Calculated properties

formula & space group & functional & remark & formation energy [eV per atom] \\
\hline
HgTl2PbBr4 & C2/m & rev-vdW-DF2 & doubtful: it includes the strain energy of another functional's geometry & -0.94 \\